First-principles data

crystal & space group & system & method & remark & result & observed \\
\hline
Y$_4$Zr$_4$Pb$_3$Sb & No. 107 & - & HSE12s & - & mean atomic volume 26.5 Å^3/atom & - \\
beta-Ge3N4 & P63/m & -1% biaxial strain in the (10-10) plane & HSE06 hybrid DFT & - & calculated direct band gap 3.805 eV & - \\
ordered Hg$_{0.4}$Zn$_{0.6}$S$_{0.8}$Se$_{0.2}$ & No. 160 & - & HSE06 hybrid DFT & - & calculated direct band gap 1.312 eV & - \\
Y$_2$NiMg & No. 123 & - & HSE06 hybrid DFT & doubtful & average Fermi velocity 4.891 10⁵ m/s & - \\
TaNbCu3In3 & #99 & - & DFT-LDA & - & DOS within ~0.2 eV of E$_F$ 0.491 states/eV per atom & - \\
Rh2PtCuAl4 & R-3m & - & GGA-PBEsol & - & mean atomic volume 13.4 Å^3/atom & - \\
Al$_4$NP$_2$As & No. 25 & - & GFN1-xTB (tight binding) & without LO-TO splitting & highest optical phonon frequency at Γ 436 cm^-1 & - \\
In$_2$B$_2$AsP$_3$ & No. 6 & - & GGA-PBEsol & - & G$_{VRH}$ 47.91 GPa; Hill-averaged Young's modulus 122.2 GPa; Poisson's ratio (Voigt–Reuss–Hill average) 0.276; H$_V$ (empirical estimate) 7.235 GPa; polycrystalline longitudinal sound velocity 5.660 km s⁻¹; shear sound speed (polycrystalline) 3.150 km s⁻¹ & - \\
Sc4Al3GaO12 & P-1 & - & optB88-vdW & doubtful: it includes the strain energy of another functional's geometry & formation energy -3.46 eV per atom & - \\
Cs$_3$TaS$_4$ & No. 217 & - & GGA-PBEsol & - & formation energy -1.27 eV per atom & - \\
Ti$_2$TaMo$_3$ & No. 99 & - & EAM (force field) & - & single-crystal elastic constant C44 99.93 GPa; Poisson's ratio (Voigt–Reuss–Hill average) 0.307 & - \\
VMoSSe3 & #156 & - & TASK & - & total magnetic moment per atom 0.17 μB/atom & - \\
ordered Mg$_{0.5}$Cd$_{0.25}$Zn$_{0.25}$Te & No. 25 & - & r2SCAN meta-GGA & - & direction-averaged hole mass m$_h$ (harmonic mean) 0.338 m_0 & - \\
ordered Zr$_{0.5}$Ti$_{0.5}$S$_3$ & No. 6 & +1.8% [010]/[001] shear strain & HSE06+D3(BJ) & - & calculated E$_{gap}$ 1.44 eV & - \\
Li2TlSbO4 & I-42m & - & DFT-LDA & - & direction-averaged hole mass m$_h$ (harmonic mean) 1.282 m_0 & - \\
Hf$_2$CuGa & No. 225 & - & PET-MAD-S 1.6 (machine-learned potential) & - & formation energy -0.24 eV per atom & - \\
ZnS & No. 156 & - & HSE06 hybrid DFT & - & a 3.836 Å; unit cell dimension c 31.34 Å; density 4.053 g/cc; mean nearest-neighbour distance 2.349 Å & ZnS (wurtzite, P63mc): density = 4.075 g/cm³ \\
Ta2Nb3WC6 & P3m1 & - & GGA-PBEsol & - & single-crystal elastic constant C33 572.8 GPa; single-crystal elastic constant C44 269.1 GPa; Poisson's ratio (Voigt–Reuss–Hill average) 0.234; polycrystalline longitudinal sound velocity 7.441 km s⁻¹; shear sound speed (polycrystalline) 4.387 km s⁻¹; Debye temperature Θ$_D$ from the average sound velocity 653.7 K & - \\
Li2TlPBr6 & R-3 & - & r2SCAN meta-GGA & - & formation energy -1.09 eV per atom & - \\
AgAu$_2$TeSe$_3$I & No. 8 & - & HSE06 hybrid DFT & - & calculated direct band gap 1.490 eV & - \\
Zr$_6$NiGa$_2$ & No. 189 & P = 2 GPa & r2SCAN meta-GGA & - & DOS within ~0.2 eV of E$_F$ 1.074 states/eV per atom & - \\
chalcopyrite MgSnAs$_2$ & - & - & PBE0@PBE & - & calculated direct band gap 1.765 eV & - \\
SnGe$_6$C & No. 6 & - & SOGGA11 & - & DOS within ~0.4 eV of E$_F$ 0.212 states/eV per atom & - \\
BaNiZnF$_6$ & No. 149 & - & r2SCAN meta-GGA & - & formation energy -3.01 eV per atom & - \\